Computed values

CH₃C(C)CCH₂* → CH₃CC* + CH₂C* on Ru/Si-terminated RuSi(110) with the CsCl structure
functional: r2SCAN+rVV10//rev-vdW-DF2
remark: not checked against measurements
ΔEr (each adsorbed species calculated separately): 0.47 eV

clean C54 TiSi₂(001) surface, surface Ti atom (bonded to 8 Si, and to N of the adsorbate; 0.2 Å above the adsorbate-free surface's top heavy atom; one of 2 alike) beside intact adsorbed SiH2(NEt2)2, adsorption density 0.64 nm⁻²
functional: r2SCAN on r2SCAN+rVV10 geometries
remark: the thin slab distorts; the surface is metastable, as it has a lower form; partly dissociated, with a bond stretched by over 18%
ground-state Bader charge of Ti: 1.39 e
Bader charge of Ti with the core hole (hole charge included): 0.99 e

a-In–Ga–Zn–O with cation ratio In:Ga:Zn = 1:3:2, O atom (bonded to 2 Ga and 2 Zn; 3.34 Å from the defect) at an O vacancy (charge +2; the missing O was bonded to 1 In, 1 Ga and 2 Zn; nearest metals In at 2.4 Å, Zn at 2.5 Å, Zn at 2.8 Å, Ga at 3.0 Å and Ga at 3.3 Å)
functional: HSE06 on r2SCAN geometries
remark: such values missed their lab check; a learned potential made the glass
oxygen-17 quadrupolar coupling C_Q: -3.55 MHz

the reaction CH2C(O)CHO* → CH2C(O)CO* + H* on Cu(111)
functional: harmonic transition-state theory on r2SCAN+rVV10//rev-vdW-DF2
remark: the same calculation in rev-vdW-DF2 missed its lab check on barriers
log10 of the rate constant of the forward reaction in s⁻¹ at 200 °C: 5.3
log10 of the rate constant of the forward reaction in s⁻¹ at 300 °C: 6.7
log10 of the rate constant of the forward reaction in s⁻¹ at 400 °C: 7.6
log10 of the site-normalized backward rate constant in s⁻¹ at unit coverages, 300 °C: 9.3

NTi (Fm3̄m, No. 225), migration of the titanium vacancy, native-atom diffusion, not impurity diffusion
functional: optB86b-vdW on r2SCAN geometries
remark: not checked against measurements; activation energies built on it missed their lab check
activation energy for migration in three dimensions: 3.87 eV

Co (P63/mmc), free-standing 0.99 nm thick (0001) film, 5 atomic layers
functional: DFT (PBEsol)
remark: a lower magnetic state may have been missed
N(EF): 1.09 states/(eV atom)

dimer-reconstructed clean (100) surface of silicon, p(2×2) with buckled dimers, etch step CHF3(g) → CHF2 (on 1 Si) + F (on 1 Si) (CHF3 breaking its C-F bond), periodic surface cell, 1.18 nm² in area
functional: r2SCAN+rVV10
F-C separation at the saddle point (bond broken in the reaction): 1.82 Å
ν_imag of the transition state (lower bound): 411 cm^-1

the reaction HCN* → CH* + N* on Si-terminated Mo3Si(110)
functional: rev-vdW-DF2
remark: not checked against measurements
ΔEr (each adsorbed species calculated separately): 0.10 eV